Calculated properties

monoclinic ordered Hf₀.₅Zr₀.₅Se₂ (space group C2/m, no. 12), two-dimensional crystal, 1 layer
functional: HSE06@PBE
electron affinity: 4.72 eV

CdSe, (110) film, about 13 Å thick
functional: DFT (LDA)
electron affinity: 5.00 eV